Task: estimate the r2SCAN result for P_Ga in zinc-blende gallium arsenide (No. 216) (charge +2, atom: Ga with 4 As at 2.43 to 2.53 Å, 4.0 Å from the defect).
Answer: ground-state Bader charge of Ga 0.66 e and Bader charge difference Δq of Ga (defective minus pristine crystal) -0.01 e

Task: estimate the r2SCAN result for the (Ge_Ga + V_Ga) complex in hexagonal gallium nitride (net charge -2 e).
Answer: mean Bader charge on 2 Ga atoms at 3.5 Å from the defect centre 1.61 e, Q_N (Bader, single atom at r = 3.5 Å from the defect centre) -1.58 e, Q_Ga (Bader, single atom at r = 3.9 Å from the defect centre) 1.61 e, mean Bader charge on 2 Ga atoms at 4.2 Å from the defect centre 1.61 e and mean Bader charge on 2 Ga atoms at 4.5 Å from the defect centre 1.62 e